Simulation summary

- CuPN2 in I-42d, F substituting for N, 1 in 16: optB88-vdW (remark: doubtful: it includes the strain energy of another functional's geometry) substitution energy 0.2 eV
- HfCoSi in Pnma, palladium substitutional on cobalt (PdCo), 1 of 8 replaced: vdW-DF-cx (remark: doubtful: it includes the strain energy of another functional's geometry) substitution energy 0.1 eV
- TiAl3-type Pd3In in I4/mmm, platinum substitutional on indium (PtIn), 1 of 8 replaced: r2SCAN+rVV10 substitution energy 2.0 eV
- Al6BAs7 in R3m, silicon substitutional on boron (SiB), 1 of 4 replaced: PET-OMat-S (machine-learned potential) substitution energy -1.3 eV